Calculated properties

| Crystal | Symmetry | System | Functional | Remark | Result | lab value |
|---|---|---|---|---|---|---|
| Ti3Te2O12 | R-3 | (01-12) surface | r2SCAN meta-GGA | perhaps lowered by a distortion | surface energy σ 0.95 J m⁻² | - |
| Au8PdPt6Ru6 | C2/m | - | r2SCAN meta-GGA | - | calculated VBM–CBM gap 0.00 eV | - |
| InGeAsO6 | P312 | - | r2SCAN+rVV10 | - | calculated E_g^dir 2.92 eV | - |
| LiCaY3GeS4 | Cm | - | HSEsol | - | mean atomic volume 21.8 Å^3/atom | - |
| PaSeSi | P4/nmm | - | r2SCAN meta-GGA | - | mean atomic volume 21.6 Å^3/atom | - |
| AlO3Ta | Cm | (010)-oriented surface | r2SCAN meta-GGA | - | surface energy σ 2.16 J m⁻² | - |
| As3Se4 | C2/m | (11-2)-oriented surface | r2SCAN+D4 | - | surface energy σ 0.10 J m⁻² | - |
| Fe3Al | P4/mmm | - | r2SCAN meta-GGA | - | total magnetic moment per atom 1.86 μB/atom | Fe3Al (Fm-3m): saturation moment per atom = 1.3 μB |